formula	symmetry	case	functional	result	experiment
Ti2S3	R-3	-	DFT (r2SCAN)	density 3.59 g/cm³; energy above competing phases 20 meV/atom; cohesive energy 5.27 eV/atom; states at Fermi level 0.61 per eV per atom	Ti2S3 (cubic, Fd-3m): density 3.584 g/cm³
BaZr(BO3)2	P21/m	-	DFT (r2SCAN)	density 4.73 g/cm³; energy above competing phases 44 meV/atom; cohesive energy 6.85 eV/atom	-
Hf2Ta4B13	Cmmm	no spin	DFT (r2SCAN)	density 11.42 g/cm³; cohesive energy 7.26 eV/atom; states at Fermi level 0.23 per eV per atom	-
orthorhombic TbCoGe2	Cmcm, no. 63	-	DFT (PBE)	density 8.40 g/cm³; states at Fermi level 0.47 per eV per atom	-
hexagonal Li5ON	P-6m2, no. 187	-	DFT (r2SCAN)	density 1.35 g/cm³; energy above competing phases 144 meV/atom; cohesive energy 3.18 eV/atom	-
rhombohedral La2GeHI	R3m, no. 160	-	DFT (PBE)	density 5.85 g/cm³; energy above competing phases 38 meV/atom; cohesive energy 4.13 eV/atom	-
rhombohedral Mn6GeSbO12	R3, no. 146	-	DFT (r2SCAN)	density 5.52 g/cm³; energy above competing phases 58 meV/atom; cohesive energy 4.89 eV/atom; states at Fermi level 0.27 per eV per atom	-
rhombohedral bismuth(III) selenide	-	-	r2SCAN+D4	density 7.41 g/cm³; energy above competing phases -73 meV/atom	density 7.51 g/cm³ (298 K)
orthorhombic LaV2Ru2Ge	Cmcm, no. 63	-	r2SCAN+rVV10	density 8.06 g/cm³; energy above competing phases -67 meV/atom; cohesive energy 5.88 eV/atom; states at Fermi level 0.22 per eV per atom	-
Li3TaS4	Pmn21	-	DFT (PBE)	density 3.09 g/cm³; energy above competing phases -34 meV/atom; cohesive energy 4.36 eV/atom	-
rhombohedral CaTa3C4	R-3m, no. 166	-	DFT (r2SCAN)	density 10.80 g/cm³; energy above competing phases 90 meV/atom; cohesive energy 7.54 eV/atom; states at Fermi level 0.30 per eV per atom	-
monoclinic Cs2As4O7	C2, no. 5	-	DFT (r2SCAN)	density 3.94 g/cm³; cohesive energy 3.97 eV/atom	-
Mn4NCl5	C222	-	r2SCAN+U+rVV10	density 3.05 g/cm³; energy above competing phases 105 meV/atom	-
orthorhombic HgVCl3	Cmcm, no. 63	-	r2SCAN+U+rVV10	density 4.57 g/cm³; energy above competing phases 162 meV/atom	-
orthorhombic Rb2Pt3Te4	Fddd, no. 70	-	r2SCAN+rVV10	density 7.53 g/cm³; energy above competing phases 29 meV/atom; cohesive energy 4.01 eV/atom	-
TiCr2C2Cl2	P-3m1	-	r2SCAN+rVV10	density 4.28 g/cm³; energy above competing phases 18 meV/atom; cohesive energy 5.25 eV/atom	-
Cu5Zn2O8	Immm	-	DFT (r2SCAN)	density 5.16 g/cm³; energy above competing phases 95 meV/atom; cohesive energy 3.87 eV/atom; states at Fermi level 0.29 per eV per atom	-
rhombohedral He2NiO2	R-3m, no. 166	-	r2SCAN+rVV10	density 2.62 g/cm³; energy above competing phases 26 meV/atom; cohesive energy 2.66 eV/atom	-
hexagonal Ir3PtB4	P63/mmc, no. 194	-	DFT (r2SCAN)	density 16.00 g/cm³; energy above competing phases 120 meV/atom; cohesive energy 6.61 eV/atom; states at Fermi level 0.36 per eV per atom	-
tetragonal Bi4CuCoO8	P4/n, no. 85	-	r2SCAN+U	density 8.40 g/cm³; energy above competing phases 14 meV/atom	-
triclinic K3NiSiO5	P1, no. 1	-	r2SCAN+U	density 2.66 g/cm³; energy above competing phases 66 meV/atom	-
tetragonal KCdInAs2	I-4m2, no. 119	-	r2SCAN+rVV10	density 5.06 g/cm³; energy above competing phases 56 meV/atom; cohesive energy 2.63 eV/atom	-
orthorhombic CsPaS3	Cmcm, no. 63	-	r2SCAN+rVV10	density 5.10 g/cm³; energy above competing phases 29 meV/atom; cohesive energy 5.19 eV/atom	-
monoclinic NiTi2S4	C2/m, no. 12	-	DFT (r2SCAN)	density 4.12 g/cm³; energy above competing phases 8 meV/atom; cohesive energy 5.03 eV/atom; states at Fermi level 0.32 per eV per atom	-
monoclinic Ba2SbBSe5	C2, no. 5	-	r2SCAN+rVV10	density 4.70 g/cm³; energy above competing phases 24 meV/atom; cohesive energy 4.24 eV/atom	-
LiCr2F6	Pc	-	DFT (r2SCAN)	density 3.70 g/cm³; cohesive energy 4.53 eV/atom	-
tetragonal Cu2ScF7	I4/mmm, no. 139	-	DFT (r2SCAN)	density 2.73 g/cm³; energy above competing phases 171 meV/atom; cohesive energy 4.43 eV/atom	-
rhombohedral Lu2C	R-3m, no. 166	-	r2SCAN+rVV10	density 9.87 g/cm³; energy above competing phases -76 meV/atom; cohesive energy 6.12 eV/atom; states at Fermi level 0.43 per eV per atom	-
rhombohedral Th6Ni5Bi5Sb3	R3m, no. 160	-	DFT (r2SCAN)	density 9.35 g/cm³; energy above competing phases 285 meV/atom; cohesive energy 4.66 eV/atom; states at Fermi level 0.30 per eV per atom	-
1T-titanium dibromide	-	-	rev-vdW-DF2	density 4.71 g/cm³; energy above competing phases 88 meV/atom; states at Fermi level 0.66 per eV per atom	density 4.66 g/cm³ (CdI2 type, X-ray diffraction)
monoclinic KAsS2	Cc, no. 9	-	DFT (r2SCAN)	density 2.50 g/cm³; energy above competing phases 24 meV/atom; cohesive energy 3.17 eV/atom	-
orthorhombic AcSn2Br7	Cmc21, no. 36	-	r2SCAN+rVV10	density 5.38 g/cm³; energy above competing phases 33 meV/atom; cohesive energy 3.54 eV/atom	-